Calculated properties

At the r²SCAN level, orthorhombic silver indium disulfide (AgInS2) in Pna21 shows a lattice thermal conductivity κ_a at 300 K from r2SCAN BTE calculations of 0.82 W/mK, a lattice contribution to the thermal conductivity along b at 300 K (Boltzmann transport, r2SCAN meta-GGA) of 0.86 W/mK, a lattice thermal conductivity along the c axis at 300 K (BTE, r2SCAN) of 0.96 W/mK, a κ-weighted median phonon MFP (r2SCAN, BTE, 300 K) of 26.6 nm, an average lattice thermal conductivity κ_L at 300 K without isotope scattering (Boltzmann transport equation, r2SCAN) of 0.88 W/mK and a 4-phonon to total scattering rate ratio for heat-carrying modes (phonon BTE, r2SCAN, 300 K) of 33.2 %.